pristine Mo(110), reaction HfCp2Me2 → HfC6H8* + C5H5* + CH3* (in which further bonds part too; HfCp2Me2 = bis(cyclopentadienyl)dimethylhafnium), 1.12 nm² supercell
functional: r2SCAN+rVV10
remark: other bonds change too; the saddle covers only part of the step
smallest of the 5 scissile hafnium–carbon bond distances at the transition state: 2.49 Å
longest hafnium–carbon distance in the transition state among the 5 such bonds broken in the reaction: 3.38 Å
lower bound on ν$_{imag}$ of the transition state: 46 1/cm
zero-point energy difference between the transition state and the separated reactants: -0.25 eV